BSE on r2SCAN run on SiS₂F₁₂ [Pnnm] finished: S K-edge linear dichroism = 1.44 Mb, BSE depth of the lowest-energy S K-edge XAS peak below the CBM = 7.4 eV